Simulation summary

Calculations on a neutral Ni atom interacting with a neutral Ru atom in vacuum (lowest unrestricted SCF solution located) with scalar-relativistic MP2 (remark: less sure, as one determinant describes the pair poorly; unlike r2SCAN's) yield a net number of unpaired spins (2 Å apart) of 2. Calculations on a neutral Sc atom interacting with a neutral I atom in vacuum (lowest unrestricted SCF solution located) with scalar-relativistic r²SCAN yield a net number of unpaired spins (1.5 Å apart) of 2, a net number of unpaired spins (1.6 Å apart) of 2, a net number of unpaired spins (1.8 Å apart) of 0.00, a net number of unpaired spins (2 Å apart) of 0.00, a net number of unpaired spins (2.2 Å apart) of 2 and a net number of unpaired spins (2.4 Å apart) of 2.